## Sn2La4O (#139)
MACE-MPA-0 (machine-learned potential) results
bulk modulus B0: 52 GPa